Computed values

We ran PBEsol on Mo5W in C2/m and found that its mean distance from the Mo site to its 14 nearest neighbours is 2.894 Å. We ran PBEsol on Mo<sub>3</sub>Ni<sub>2</sub> intermetallic in C2/m, No. 12 and found that its mean distance from the Mo site to its 14 nearest neighbours is 2.790 Å.